Computed values

LiAgSe2 (No. 14) | r2SCAN+rVV10 | theoretical band gap: 0.20 eV
Zr2Ni2InBi (No. 122), temperature: 900, bands: hse06, doping: 19 | Boltzmann transport with scattering in proportion to the density of states (r2SCAN's bands fitted to HSE06's, with spin-orbit coupling) | Seebeck coefficient with 10¹⁹ electrons per cm³ at 900 K, with scattering in proportion to the density of states: -304 μV/K | Seebeck coefficient with 10¹⁹ holes per cm³ at 900 K, with scattering in proportion to the density of states: -200 μV/K
LuScPdB3C3Bi (R3) | r²SCAN | shear modulus: 61 GPa | Young's modulus: 155 GPa
Ta3Ru5 (No. 55) | r²SCAN | volume: 15.2 Å³ per atom
Li3MgSi4 (No. 5) | isotropic Eliashberg theory in r2SCAN | superconducting temperature by isotropic Eliashberg theory in r2SCAN: 3.9 K
TeSe2 (No. 5) | r²SCAN | net magnetic moment: 0.00 μB per atom
Ga5P3Se3 (Pmc21) | r2SCAN+rVV10 | volume: 22.1 Å³ per atom
Ca2Cu3Zn8Al6 (No. 166), (11-20) facet | r²SCAN | surface energy: 1.10 J/m²
indium selenochloride (No. 58) | HSE06+D3 | theoretical band gap: 2.73 eV
Sr3Ir2O8 (No. 11) | r²SCAN | shear modulus: 39 GPa | Young's modulus: 102 GPa
Te2SO7 (No. 31), scheme: MBD, parts: layers | HSE06 without dispersion (on r2SCAN+D4's structures) | exfoliation energy in HSE06 without a dispersion term: 22.5 meV/Å²
Sn6Ge (P42/ncm) | r²SCAN | theoretical band gap: 0.20 eV
Na3SrTa4O12 (No. 204) | r²SCAN | spin polarisation of the current, negative for the minority spin: 0.00 % | lowest plasma frequency of any direction: 2.92 eV | highest plasma frequency of any direction: 2.92 eV | resistivity times mean free path: 29.9 10⁻¹⁶ Ω m² | resistivity times mean free path, along the best axis: 29.9 10⁻¹⁶ Ω m² | resistivity times mean free path, along the worst axis: 29.9 10⁻¹⁶ Ω m²
Zr2MoN2 (No. 129), spin-orbit: if heavy | phonons alone in r2SCAN, at 300 K | phonon-limited resistivity at 300 K in r2SCAN, with any correction for spin-orbit coupling: 14.53 μΩ cm | mean free path of electrons at 300 K in r2SCAN, with any correction for spin-orbit coupling: 12.0 nm
MgNb2N3 (P63/mcm) | r²SCAN | net magnetic moment: 0.00 μB per atom
CaZn2In2 (No. 139) | r²SCAN | formation energy: -0.34 eV per atom
Sr2LaBiAlO4 (No. 129) | r2SCAN, for the best-conducting or the mean polarisation | energy of the lowest plasmon for the best-conducting or the mean polarisation: 2.04 eV
LuGaO3 (R-3c) | r²SCAN | volume: 13.0 Å³ per atom
CoVO4 (No. 109) | r2SCAN+U | formation energy: -1.77 eV per atom
Hf3CN (R3m), (01-18) surface | GGA-PBEsol | surface energy: 2.08 J/m²
LaY3Rh3PtSbTe3 (No. 160) | r2SCAN+rVV10 | lattice thermal conductivity in its best direction at 300 K by the Boltzmann equation in r2SCAN: 3.63 W/(m K)
Zn2AsI (No. 33), temperature: 300 | r2SCAN+rVV10 | lattice thermal conductivity in its best direction at 300 K by the Boltzmann equation in r2SCAN: 0.86 W/(m K) | mean lattice thermal conductivity with one isotope of each element at 300 K by the Boltzmann equation in r2SCAN: 0.85 W/(m K) | share of the heat-carrying phonons' scattering that is by four-phonon collisions at 300 K by the Boltzmann equation in r2SCAN: 15.0 % | free path beyond which half of the heat is carried at 300 K by the Boltzmann equation in r2SCAN: 18.9 nm | lattice thermal conductivity along a at 300 K by the Boltzmann equation in r2SCAN: 0.86 W/(m K) | lattice thermal conductivity along b at 300 K by the Boltzmann equation in r2SCAN: 0.82 W/(m K)
2H-barium nickel trioxide | HSE | formation energy: -1.75 eV per atom
AlNb4V3O16 (No. 25) | r2SCAN+U | density: 5.13 g/cm³ | energy above competing phases: 23 meV/atom